{"formula": "Ga5N2PBi2", "sg": "R3m", "xc": "DFT-PBEsol", "density of states within about 0.2 eV of the Fermi level [states/eV per atom]": 0.272}
{"formula": "Ta₂TiSiC₄", "sg": "P3m1", "case": "+2% biaxial strain in the (10-10) plane, other dimensions held", "xc": "DFT-PBEsol", "density of states within about 0.2 eV of the Fermi level [states/eV per atom]": 0.485, "energy relative to the unstrained cell [meV/atom]": 13.55, "mean in-plane stress, positive in tension [GPa]": 8.176}